α-cristobalite SiO<sub>2</sub>(101) slab with single (Q3) silanols at a coverage of 4.9 nm⁻², Zr atom (bonded to 4 Br, and to 2 O of the surface) of intact adsorbed ZrBr4, at a coverage of 0.61/nm²
functional: r2SCAN ΔSCF on r2SCAN+rVV10 geometries
remark: not checked against measurements; less sure for a transition metal in a compound
Zr 3d5/2 core-level shift with respect to Zr bound to 4 Br atoms in gaseous ZrBr<sub>4</sub>: -0.51 eV
Zr 3d5/2 CLS in the initial-state approximation, relative to Zr bonded to 4 Br in an isolated ZrBr<sub>4</sub> molecule: 0.18 eV
core-hole screening part of the Zr 3d5/2 CLS relative to Zr coordinated to 4 Br in an isolated ZrBr<sub>4</sub> molecule: -0.69 eV